Computed values

| Crystal | Symmetry | Case | Theory | Remark | Result |
|---|---|---|---|---|---|
| LiSc2NbN4 | Fmm2 | neutral N vacancy (next to 2 Li, 2 Nb and 2 Sc), 32-atom cell | TASK | doubtful: the moment doesn't fit the electron count, so bands are partly filled on this k-mesh | total spin moment m_s of the cell 1.18 Bohr magnetons; maximum spin magnetic moment on a single atom 0.078 Bohr magnetons |
| IrLiNa2Cl6 | R3, #146 | H_i×, 40-atom supercell | DFT (PBEsol) | - | total spin moment m_s of the cell 1 Bohr magnetons |
| YK2SbTe4 | P2/m, #10 | Bi_Te (next to 2 Sb and 1 Y), 1/16 substitution | r2SCAN meta-GGA | - | total spin moment m_s of the cell 1 Bohr magnetons; maximum spin magnetic moment on a single atom 0.187 Bohr magnetons |
| NbCa3N3 | Cmcm, #63 | O_N (6-fold site), 1/12 substitution | GAM | doubtful | total spin moment m_s of the cell 0.015 Bohr magnetons; maximum spin magnetic moment on a single atom 0.005 Bohr magnetons |